First-principles data

At the r2SCAN meta-GGA level, delta-ZnAu₂(CN)₄ (remark: without LO-TO splitting) shows a highest zone-center phonon frequency of 2264 cm⁻¹.